Calculated properties

Task: estimate the PET-OMat-S (machine-learned potential) result for MgLaPtGe2 [I-4m2].
Answer: formation energy -0.8 eV per atom

Q: What does PET-MAD-S 1.6 (machine-learned potential) give for AlZn3Mg2 [R-3m]?
A: The compression modulus is 63 GPa.